At the PBE0-D3(BJ)//ωB97X-D3(BJ) level, the gas-phase ion-pair formation e⁻ + AuMe3 → AuMe2⁻ + CH3⁺ + e⁻ (remark: not checked against measurements) shows a thermodynamic energy threshold E_thr at 0 K of 9.12 eV.